[GGA-PBEsol] TiNb3Pd8 [Immm]: cell volume per atom = 15.4 A^3/atom
[optPBE-vdW] Ti3S3Se2Te [#156]: cell volume per atom = 22.4 A^3/atom
[r²SCAN] scandium tantalate (ScTaO4) [#109]: cell volume per atom = 11.9 A^3/atom
[LDA] ZnCuAuRh [#47] (remark: doubtful: it relaxed to a cell whose proportions differ from the given one's by over 8%): cell volume per atom = 13.3 A^3/atom